Calculated properties

Within r2SCAN+D3(BJ), LuScS2BrCl (space group Pmm2) is found to have a lowest optical phonon frequency at Γ (imaginary shown as negative) of 60.86 cm⁻¹.
TiGeO4 (space group I-4m2) (on the lattice of TiSnO4) was studied in r2SCAN meta-GGA, where its lowest optical phonon frequency at Γ (imaginary shown as negative) equals 137.8 cm⁻¹, its mean high-frequency relative permittivity equals 5.243, its directionally averaged long-wavelength refractive index equals 2.290 and its birefringence Δn (n_e − n_o) equals 0.062.
rhombohedral W2Si3C5 (space group #160) was studied in DFT (PBEsol), where its lowest optical phonon frequency at Γ (imaginary shown as negative) equals 58.64 cm⁻¹.
Within MACE-MPA-0 (machine-learned potential), rhombohedral BeHg2ZnTe4 (space group #160) (ε_biax = -1.2% in the (10-10) plane) is found to have a lowest optical phonon frequency at Γ (imaginary shown as negative) of 20.08 cm⁻¹.
Within HSE06 hybrid DFT, MgZn4Se2Te3 (space group R3m) (+2% uniaxial strain along [1-100]) is found to have a lowest optical phonon frequency at Γ (imaginary shown as negative) of 28.73 cm⁻¹.
Within HISS, orthorhombic MgCd2Se3 (space group #36) is found to have a lowest optical phonon frequency at Γ (imaginary shown as negative) of 42.07 cm⁻¹.
Within r2SCAN meta-GGA, MgPd2Cd3 (space group P6/mmm) is found to have a lowest optical phonon frequency at Γ (imaginary shown as negative) of -44.58 cm⁻¹.
Within r2SCAN meta-GGA, monoclinic Sr2HfSnO6 (space group #12) (in the Sr2TiSnO6 lattice) is found to have a lowest optical phonon frequency at Γ (imaginary shown as negative) of 82.00 cm⁻¹, a mean high-frequency relative permittivity of 3.903 and a directionally averaged long-wavelength refractive index of 1.976.
tetragonal WRu3Al2 (space group #123) (ε_biax = -1% in the (100) plane) was studied in HSE06 hybrid DFT, where its lowest optical phonon frequency at Γ (imaginary shown as negative) equals 112.3 cm⁻¹.
Within r2SCAN meta-GGA, monoclinic Ti2V3C4 (space group #12) (under 8 GPa pressure) is found to have a lowest optical phonon frequency at Γ (imaginary shown as negative) of 231.3 cm⁻¹.
Within r2SCAN meta-GGA, triclinic GaAsSSe3 (space group #1) is found to have a lowest optical phonon frequency at Γ (imaginary shown as negative) of 51.37 cm⁻¹, a mean high-frequency relative permittivity of 6.606 and a directionally averaged long-wavelength refractive index of 2.570.
Within r2SCAN meta-GGA, tetragonal SrTiPt2Ga (space group #119) is found to have a lowest optical phonon frequency at Γ (imaginary shown as negative) of 95.07 cm⁻¹.